DFT (r2SCAN) gives MgSi₂O₅ in Ccc2 a net magnetic moment of 0.00 μB/atom.